Calculated properties

Task: estimate the DFT (LDA) result for the (10-11) surface of SrRu2O6 [P-31m] (13.5 Å film) (remark: doubtful: it includes the strain energy of another functional's geometry).
Answer: surface energy γ 1.0 J/m2

Q: What does DFT-HSE06 give for a (100)-oriented surface of ScFe₄As₂ [P4₂/mnm, tetragonal] (film thickness 10.4 Å) (remark: doubtful: it includes the strain energy of another functional's geometry)?
A: The surface energy γ is 1.2 J/m2.

Task: estimate the PET-OMat-S (machine-learned potential) result for a (010)-oriented surface of Ta₅Co [Cmmm, orthorhombic] (film thickness 19.9 Å).
Answer: surface energy γ 2.5 J/m2

Task: estimate the r2SCAN+rVV10 result for a (100)-oriented surface of MgPt₂In [I4/mmm, tetragonal] (film thickness 4.2 Å).
Answer: surface energy γ 1.5 J/m2

Task: estimate the DFT-PBEsol result for a (010)-oriented surface of Co₂PdNi₃ [C2/m, monoclinic] (film thickness 11.4 Å).
Answer: surface energy γ 2.7 J/m2

Task: estimate the r2SCAN+SOC result for a (100)-oriented surface of CsCuF₃ [I4/mcm, tetragonal] (film thickness 6.5 Å) (remark: doubtful: it includes the strain energy of another functional's geometry).
Answer: surface energy γ 0.3 J/m2

Q: What does SevenNet-l3i5 (machine-learned potential) give for a (001)-oriented surface of Ag₃Sn₄ [C2/m, monoclinic] (film thickness 11.1 Å)?
A: The surface energy γ is 0.5 J/m2.

Q: What does PET-OMat-S (machine-learned potential) give for a (0001)-oriented surface of Hf₂Se (dihafnium selenide) [P6₃/mmc, hexagonal] (film thickness 12.2 Å)?
A: The surface energy γ is 2.3 J/m2.